Q: What does optB86b-vdW on r²SCAN geometries give for Nb at the Ti position in cubic Ru1 Ti1 [Pm-3m] (remark: not checked against measurements)?
A: The solution energy of Nb relative to bulk Nb and bulk Ti is 1.00 eV.

Q: What does vdW-DF2 give for SiH3(NMe2) adsorbed on bare Nb(110) (coverage 0.81 per nm², intact) (remark: the same calculation in r2SCAN+rVV10 missed its lab check; at best metastable, as a reacted form is lower in r2SCAN+rVV10)?
A: The energy of adsorption, negative when adsorption is favorable is -1.50 eV.

Q: What does ωB97M-V/SMD//B3LYP-D4 give for OH⁻-induced splitting of Y(OH)F(H2O)-OY(OH)2(H2O) (Y2O3 model cluster) at its Y–O bond under aqueous conditions (with 3 extra water molecules treated explicitly, 1 mol L⁻¹ etchant, via hydrolysis) (remark: this method missed its lab check; includes the metal's uptake of water; the metal may hold too few waters; forms with a further bridge, which can be much lower, were left out)?
A: The Gibbs energy of activation Δ‡G from separated reactants (yttrium–oxygen bond cleavage, T = 25 °C) is -54.3 kJ/mol and the ΔGPC relative to isolated reactants (T = 25 °C) is -61.7 kJ/mol.

Q: What does harmonic transition-state theory on optB88-vdW//rev-vdW-DF2 give for the reaction cyclo[CCHCHCHCHCHCHCH]* → CHCHCHCHCHCCHCH* on Al/Cu-terminated η2-CuAl(001) (axes b < c < a) (remark: the same calculation in rev-vdW-DF2 missed its lab check on barriers)?
A: The log10 of the forward rate constant in s⁻¹ at 200 °C is 0.4, the log10 of the forward rate constant in s⁻¹ at 300 °C is 2.5, the log10 of the forward rate constant in s⁻¹ at 400 °C is 4.0 and the base-10 logarithm of the reverse reaction rate constant in s⁻¹ at 300 °C is 2.2.

Task: estimate the harmonic transition-state theory on RPBE//rev-vdW-DF2 result for the reaction Rh(C2H4)2(acac)* → Rh(CH3C(O)CHC(CH2)O)(C2H4)2* + H* on Rh(211) precovered with 5.6 CH3 per nm² (1.78 nm² cell, acac: acetylacetonate) (remark: may be too fast, as any rise to the separated fragments isn't counted; the reactant is unbound in this method, so this means little).
Answer: log10 of the forward rate constant in s⁻¹ at 200 °C 2.9, log10 of the forward rate constant in s⁻¹ at 300 °C 4.6 and log10 of the forward rate constant in s⁻¹ at 400 °C 5.7

Q: What does r²SCAN give for Ru on Al's site in InAl3As4 [P-43m] (an ordered alloy)?
A: The nearest-neighbour Ru–As distance, charge state +1 is 2.39 angstrom, the displacement of Ru from the lattice site in charge state +1 is 0.01 angstrom, the nearest-neighbour Ru–As distance, charge state 0 is 2.42 angstrom, the displacement of Ru from the lattice site in charge state 0 is 0.04 angstrom, the nearest-neighbour Ru–As distance, charge state -2 is 2.45 angstrom and the displacement of Ru from the lattice site in charge state -2 is 0.02 angstrom.

Q: What does r²SCAN give for Al on Si's site next to interstitial O in 4H-SiC [P63mc] (4H polytype, charge 0, Cs symmetry, local vibrational mode: the 2nd highest of 2, mostly of atoms other than the defect's O) (remark: may lie within the host's longitudinal optical band)?
A: The ω_harm is 1010 cm⁻¹ and the harmonic frequency with ¹³C replacing one ¹²C atom 1.38 Å from the defect's O is 980 cm⁻¹.

Task: estimate the r²SCAN+rVV10 result for polar orthorhombic (Pca21) ZrO2 with La on 6.25% of the cation sites and compensating vacancies on 1.56% of the O sites (epitaxially strained to the (111) plane of the polar phase at +3% biaxial strain, in its own lowest-energy orientation, single Zr30La2O63 SQS).
Answer: mean Bader charge on La atoms 2.15 e, mean Bader charge on Zr atoms 2.68 e and mean Bader charge on O atoms -1.35 e

Q: What does rev-vdW-DF2 give for SiI2 adsorbed on Si-terminated TaSi2(10-12) with 15.7 × 10¹⁴ atoms/cm² of predeposited Si (surface cell area 1.53 nm²) (remark: the surface itself rearranges; the layer rearranges into a lower form than its reference; the layer is metastable)?
A: The shortest adsorbate-surface Si-Si bond length is 2.35 angstrom and the d_I–Si of the adsorbed species is 2.50 angstrom.

Task: estimate the r²SCAN+rVV10//rev-vdW-DF2 result for the reaction SiI2* → SiI* + I* on Si-terminated Mo5Si3(110) (remark: the same calculation in rev-vdW-DF2 missed its lab check).
Answer: energy barrier for the surface reaction from the adsorbed initial state 0.34 eV and transition-state energy referenced to the vapor-phase reactant -2.79 eV

Task: estimate the RPBE on rescaled rev-vdW-DF2 geometries result for the TiSi(210) slab with one Ru atom substituted at the Ti site 0.8 Å below its Si/Ti-terminated surface (axes b < c < a) (remark: the same calculation in rev-vdW-DF2 missed its lab check on pure metals).
Answer: substitution energy E_sub (Ru on the Ti site, elemental solid reference states) 0.68 eV and E_segr from a like site at 5.1 Å depth to this site (negative if exothermic) -0.57 eV

Q: What does RPBE at r²SCAN's lattice give for a pair made of an Al-site vacancy and N at the O position in theta-alumina (charge +4, at a 3-fold site of O, Cs symmetry, local vibrational mode: the 3rd highest of 3, mostly of atoms other than the defect's N) (remark: its lab check passed, but had no case like this; the structure may be metastable in r2SCAN)?
A: The harmonic vibrational frequency (100-site supercell, single k-point) is 1051 cm⁻¹.

Q: What does TASK give for an O vacancy near the interface of HfO2/SiO2 on Si(001) (model 2) (1.0 Å into a-SiO2 from interface 3, where SiO2 meets HfO2 (second interface), site with 2 bonds to Si) (remark: one site in one model; shallow levels aren't counted)?
A: The single stable charge state over the full range of EF in the Si gap is 0.00 e.

Q: What does HSE06 ΔSCF on r²SCAN+rVV10 geometries give for a C atom (in C6H18N3Ta; bonded to 3 H and N; one of 6 alike) of the adsorbed product of the step O-Ta(NMe2)4* + H → O-Ta(NMe2)3* + HNMe2 (earlier: Ta(NMe2)5 binds at O-H and loses NMe2 as HNMe2) on (101) surface of α-cristobalite SiO2 with a single-silanol density of 4.9 nm⁻² (0.61 nm⁻² coverage) (remark: not checked against measurements; the product may have lower forms)?
A: The C 1s core-level shift vs. C bonded to 3 H and N in gas-phase Ta(NMe2)5 is 0.41 eV.

Q: What does r²SCAN+rVV10 give for the etch step (*Si)(*SiH)2SiH + F2(g) → (*Si)(*SiH)2SiF + HF(g) (F2 replacing H) on Si(110) with a monolayer of H (one on each outermost Si atom) (1.25 nm² surface cell) (remark: not checked against measurements; the molecule's second half may instead land elsewhere or escape)?
A: The final-state energy relative to the separated reactants (products still adsorbed) is -6.78 eV and the desorption energy of the gas-phase product is 0.13 eV.

Q: What does r²SCAN give for Ni at the coincidence interface of Ru(0001) with N-terminated TiN(111) (one solute atom per 1.01 nm², matched at 16:13 surface cells, rotated by 13.9°, TiN strained by 0.3% and 0.3%) (remark: not checked against measurements; an idealized interface, with no sites tried inside the TiN)?
A: The impurity segregation energy from substitutional solution in bulk ruthenium, energetically most favourable site (negative if bound) is -0.52 eV.

Task: estimate the r²SCAN ΔSCF on r²SCAN+rVV10 geometries result for an F atom (bonded to 3 Mg of the surface) of reacted WF6 (split into F5OW (with O from the slab, with no bond to the surface) and F (on Mg)) on hydroxylated MgO(111) surface with 13.1 bridging OH groups per nm² (1.09 nm⁻² coverage) (remark: not checked against measurements; other products may be lower).
Answer: F 1s core-electron binding energy shift (ΔCEBE) relative to F bound to W in an isolated WF6 molecule -5.81 eV, F 1s CLS in the initial-state approximation, relative to F bonded to W in isolated WF6 molecules -5.49 eV and final-state component ΔE_final of the F 1s shift from F bonded to W in WF6 gas -0.32 eV

Q: What does r²SCAN give for the bcc Mo Σ19 (116)[1-10] symmetric tilt grain boundary containing Hf (one impurity atom per 0.61 nm²) (remark: only its sign was checked against measurements)?
A: The ΔW_sep per solute atom (Rice-Wang), as-cleaved solute site, negative for embrittlement is 0.67 eV and the W_sep(segregated) − W_sep(clean), as-cleaved solute position is 0.18 J m⁻².

Task: estimate the r²SCAN + harmonic transition-state theory result for Br interstitial migration in cubic Mo3Si (trimolybdenum silicide) [Pm-3n] (at 1 bar Br2, assuming a dilute solution and no compound formation) (remark: not checked against measurements; the small cell strains the interstitial, raising its energy; the small cell strains the saddle, raising its energy).
Answer: log10 permeability in atoms/(m·s) at 100 °C -121.4, log10 permeability in atoms/(m·s) at 400 °C -59.7 and log10 permeability in atoms/(m·s) at 800 °C -31.1

Task: estimate the r²SCAN+rVV10 result for the band of the twist of CH2 bonded to C and Ru (mixed with the rock of CH2 bonded to C and Ru; 2 modes per cell) at the reacting site after the step Ru(dmbd)(CO)3 → Ru(dmbd)(CO)2* + CO* (dmbd = 2,3-dimethylbutadiene) on bare W(110) surface (cell area 1.1 nm²) (remark: the product may have lower forms).
Answer: band composition (share of the assigned motion) 60 %

Q: What does RPBE at r²SCAN's lattice give for a pair made of an interstitial H atom and an As antisite on the Ga site in GaAs (gallium arsenide) (charge -1, C3v symmetry, local vibrational mode: the highest of 2, mainly a stretch of As-H)?
A: The harmonic vibrational frequency (64-site supercell, single k-point) is 1741 cm⁻¹.

Task: estimate the RPBE//rev-vdW-DF2 result for the reaction Al(CH3CH(CH2)CH3)(EtCp)* → Al(EtCp)* + CH3CH(CH2)CH3* on Al-terminated Ni2Al3(10-11) (remark: an adsorbate's ring lies on the surface, and has nearly left its metal).
Answer: energy barrier for the surface reaction from the adsorbed initial state 0.58 eV

Q: What does r²SCAN on PBEsol geometries give for randomly placed W atoms on Hf sites in HfN [Fm-3m] (12.0 per 100 lattice sites, or 24% of the Hf sites)?
A: The approx. Hf share of PDOS(EF) is 49 %, the approx. N share of PDOS(EF) is 15 % and the approx. W share of PDOS(EF) is 35 %.

Q: What does HSE give for a pair made of Hf at the Al position and Ge at the Al position in AlN (aluminum nitride) (charge +1, spin 1/2, about C1 symmetry, nucleus: Al with 4 N at 1.88 to 1.89 Å, 3.16 Å from the atom with the most spin) (remark: this charge is never the stable one; the isotropic part lacks core polarization)?
A: The smallest-magnitude principal component of A(²⁷Al) is 26.5 MHz, the intermediate-magnitude principal value of the ²⁷Al hyperfine tensor is 26.6 MHz and the ²⁷Al principal hyperfine constant Aii (largest in magnitude) is 32.4 MHz.

Q: What does r²SCAN give for an O atom (bonded to 2 In and 1 Zn; to 2 In and 2 Zn without the defect; 3.69 Å from the defect) at an O vacancy with one H 3.6 Å away (charge -1; as H on metal; the missing O was bonded to 2 In and 1 Zn; the metals nearest to the vacant site are Zn at 1.4 Å, Ga at 1.5 Å, In at 2.4 Å, Zn at 2.9 Å and Zn at 3.5 Å) in a-InGaZnO4 model prepared by cooling at 3 K/ps (remark: such values missed their lab check; a learned potential made the glass; metals trap two of the electrons, and in HSE06 such forms are almost never as stable as charge +1; the sign means little, as η is near 1)?
A: The ¹⁷O quadrupole coupling C_Q (eQV_zz/h) is -3.08 MHz and the quadrupole asymmetry parameter η is 0.97.

Task: estimate the r²SCAN on r²SCAN+rVV10 geometries result for a C atom (bonded to 3 H and N; one of 4 alike) of intact adsorbed SiMe2(NMe2)2 on pristine Al(111) (0.91 nm⁻² coverage) (remark: the hole is probably overscreened in this small cell).
Answer: QTAIM charge of C in the presence of the core hole, including the hole's charge -0.83 e and Bader electrons gained by the adsorbate upon core-hole creation (overestimates the charge transfer) 0.39

Q: What does r²SCAN give for an O atom (neighbours Zn at 2.00 Å (which has 4 O), In at 2.08 Å (3 O), In at 2.10 Å (4 O); 3.73 Å from the defect) at an O vacancy holding one H (charge 0; as H on metal; the missing O was bonded to 2 In and 2 Zn; nearest metals Zn at 1.8 Å, Zn at 2.1 Å, In at 2.5 Å, In at 2.8 Å and In at 3.1 Å) in amorphous In-Zn-O with In:Zn = 2:1 (remark: not checked against measurements; a learned potential made the glass; it may ionize in a larger cell; this form is never the stable one in HSE06)?
A: The isotropic component of the ¹⁷O hyperfine tensor is -72.0 MHz, the principal value of A(¹⁷O) with the smallest magnitude is -57.0 MHz, the principal ¹⁷O hyperfine coupling constant of intermediate magnitude is -57.0 MHz and the largest-magnitude ¹⁷O A-tensor principal component is -102 MHz.

Task: estimate the ωB97M-V//ωB97X-D3(BJ) result for the gas-phase ion-pair formation e⁻ + Ti(OMe)3(OSiMe3) → Ti(OMe)2(OSiMe3)⁺ + OCH3⁻ + e⁻ (remark: not checked against measurements).
Answer: thermochemical threshold at 0 K 9.13 eV

Q: What does r²SCAN-D4/SMD//B3LYP-D4 give for the aqueous oxidation of the Si-Si bond of SiH(OH)2-SiH3 (a cluster model of silicon) by peracetic acid with HF (3 further explicit waters, etchant at 1 mol/L, its parts already together, an alternative to the lowest path found, multistep oxidation) (remark: this method missed its lab check)?
A: The maximum Gibbs energy rise from the reactants or any minimum to a later transition state at 25 °C is 51.7 kJ/mol.

Task: estimate the HSE06 band edges on the r²SCAN+rVV10 line-up result for a shorted capacitor of wurtzite ZnO (0001) between C-ended TiC(111) electrodes (8 cation planes thick, rock-salt TiC strained to fit the film, abrupt single-domain model) (remark: this method missed its lab check; the electrode is strained by up to 5.7%; an electrode reconstructed; sensitive to the k-mesh; a band edge is near the Fermi level in r2SCAN+rVV10, so carriers may spill into the film).
Answer: Φn (P pointing away from the interface) -0.76 eV, EC − EF at the interface that the polarisation points towards 0.10 eV, hole injection barrier at the electrode from which the polarization points away 3.31 eV and hole barrier Φh at the interface with positive bound polarization charge 2.45 eV

Task: estimate the ωB97X-D3(BJ) result for gaseous Mo(OOH)Cl3.
Answer: magnitude of the dipole moment 3.09 D

Task: estimate the LAK on r²SCAN geometries result for an O atom (bonded to 2 In and 2 Zn; 2.76 Å from the defect) at interstitial H (charge +1; as a hydroxyl; nearest metals Zn at 2.4 Å, In at 2.5 Å, In at 2.6 Å, In at 2.7 Å and In at 3.0 Å) in amorphous In-Ga-Zn oxide (In:Ga:Zn = 5:1:6) (remark: such values missed their lab check; a learned potential made the glass; the structure isn't a minimum in HSE06).
Answer: ¹⁷O quadrupole coupling C_Q (eQV_zz/h) -1.73 MHz